First-principles data

[HSE06-D3(BJ)//r2SCAN+rVV10] hydroxylated α-cristobalite SiO2(101) (4.9 OH/nm², single silanols), etch step (*O)3Sn(OH) + HF(g) + H2O(g) → (*O)3SnF + H2O(g) + H2O(g) (HF replacing OH, with H2O as the proton's relay; Sn in place of the reacting Si atom), 1.63 nm² cell (remark: not checked against measurements; a lower adsorbed state, with the proton already passed, may exist): co-adsorption energy of the two reactant molecules (negative if bound) = -1.51 eV
[RPBE//r2SCAN+rVV10] Si(111) with one H on each top Si atom, etch step (*Si)3SiH + HF(g) + H2O(g) → (*Si)3SiF + H2(g) + H2O(g) (HF replacing H, with H2O as the proton's relay), 1.15 nm² cell (remark: not checked against measurements): co-adsorption energy of both molecules before reaction (negative if bound) = -0.20 eV, reaction energy at infinite separation of both reactants and products = -0.85 eV, energy of reaction from the isolated reactants to the adsorbed products, without desorption = -0.88 eV, desorption energy (E_des) of both product molecules = 0.04 eV